Simulation summary

Pd7Au2 [C2/m] was studied in DFT (PBEsol), where its mean atomic volume equals 15 Å^3/atom.

A (110) film of W2PtPd3 (about 9 Å thick (on the ordered crystal's own axes), with Cu for the outermost Pd) was studied in r2SCAN meta-GGA, where its density of states N(E) averaged over approximately EF ± 0.2 eV equals 0.487 states/eV per atom.

Within HSE06 hybrid DFT, Sc4Ge3 [I-43d] is found to have an isotropic Poisson ratio (VRH) of 0.233.

Pt substituting for Au (next to 12 Pd) in Pd8Au3 [C2/m] (1 in 9) was studied in r2SCAN meta-GGA, where its ΔE_sub equals 0.2 eV.

Within HISS+SOC, BaNiGe(010) surface [#62] (4.2 Å film) is found to have a computed energy band gap of 0.6 eV.

Ag₃Pd₅ [#44] was studied in r2SCAN meta-GGA, where its calculated density equals 11.29 g/cm3, its nearest-neighbor distance averaged over all atoms equals 2.784 angstrom, its length of lattice vector a equals 2.785 angstrom, its lattice parameter b equals 18.47 angstrom, its c equals 4.897 angstrom and its mean Ag–neighbor distance (12 nearest neighbors) equals 2.818 angstrom.

Zn at the Cu position (ZnCu) in Hf₂CuAs₄ [#115] (1 in 4) was studied in r2SCAN meta-GGA, where its density of states N(E) averaged over approximately EF ± 0.4 eV equals 0.200 states/eV per atom.

NbGaF₆ [#225] was studied in v2-sregTM, where its direction-averaged hole mass mh (harmonic mean) equals 0.970 m₀.